We ran TASK on orthorhombic Pb$_{3}$SeTe$_{2}$ in Cmmm (at 6 GPa) and found that its N(E) within ~0.2 eV of E$_{F}$ is 0.369 states/eV per atom.
When orthorhombic LiUFe$_{4}$Sb$_{4}$ in Cmmm is calculated with PBEsol+SOC, the N(E) within ~0.2 eV of E$_{F}$ is 0.885 states/eV per atom, the largest atomic spin magnetic moment is 2.277 μB and the largest orbital moment magnitude on any atom is 2.237 μB.